Simulation summary

Within r2SCAN, an O atom (bonded to 2 In and 1 Ga; 2.59 Å from the defect) at interstitial H (charge -1; as a hydroxyl; nearest metals Zn at 2.4 Å, Ga at 2.6 Å, In at 2.6 Å, In at 2.9 Å and Zn at 3.2 Å) in amorphous InGaZnO4 (remark: not checked against measurements; a learned potential made the glass; it may ionize in a larger cell; metals trap two of the electrons, and in HSE06 such forms are almost never as stable as charge +1; includes a lasting rearrangement of the glass; without the cell's charged background, about 0.2 eV higher per unit of positive charge; with the core hole its sign may differ) is found to have an initial-state O 1s binding-energy shift (relative to its element's mean in the defect-free film) of -0.42 eV and an initial-state O 1s binding-energy shift (relative to the same atom without the defect) of -0.08 eV.